Computed values

hydroxylated monoclinic HfO2(-111), with 2.3 terminal OH and 2.3 bridging OH per nm², F atom (bonded to H, and to Hf of the surface; donating an H bond to O) of intact adsorbed HF, coverage 0.76 per nm² by PBEsol ΔSCF on r2SCAN+rVV10 geometries (remark: not checked against measurements; at best metastable, as a reacted form is lower) => chemical shift ΔE_b of the fluorine 1s binding energy relative to fluorine bonded to hydrogen in HF vapour -2.71 eV
low quartz (SiO₂), F_O–P_Si pair, charge 0, atom: F with 1 Si at 1.58 Å, part of the defect by PBEsol ΔSCF on r2SCAN geometries (remark: such values missed their lab check, which had only other elements) => ΔE_B(F 1s) relative to F_O (q = +1) -4.00 eV
amorphous Al₂O₃ with a surface OH density of 7.2 nm⁻², F atom (bonded to C; one of 2 alike) of intact adsorbed CF2, θ = 0.90 nm⁻² by PBEsol ΔSCF on r2SCAN+rVV10 geometries (remark: not checked against measurements; one small patch, and a learned potential made the glass; the surface is metastable, as it has a lower form; at best metastable, as a reacted form is lower; a bond of the surface opens) => chemical shift ΔE_b of the fluorine 1s binding energy relative to fluorine bonded to carbon in CF₂ vapour -4.59 eV
Ru(0001) slab with an ordered (2×2) overlayer of O adatoms in threefold hcp positions (¼ monolayer), F atom (bonded to 3 Ru of the surface) of reacted SF4 (split into F3S (on Ru) and F (on Ru)), θ = 0.99 nm⁻² by RPBE ΔSCF on r2SCAN+rVV10 geometries (remark: not checked against measurements; other products may be lower) => F 1s XPS chemical shift (work function of the adsorbate-free surface added) from the average of the chemically distinct F atoms bonded to S in gas-phase SF₄ -5.65 eV
clean Si(100)-p(2×2) surface with asymmetric dimers, F atom (bonded to Si of the surface) of reacted SiMe3F (split into C3H9Si (on Si) and F (on Si)), θ = 0.85 nm⁻² by HSE06 ΔSCF on r2SCAN+rVV10 geometries (remark: not checked against measurements; other products may be lower) => core-level F 1s binding-energy shift (relative to F bonded to Si in gaseous SiMe3F) -1.44 eV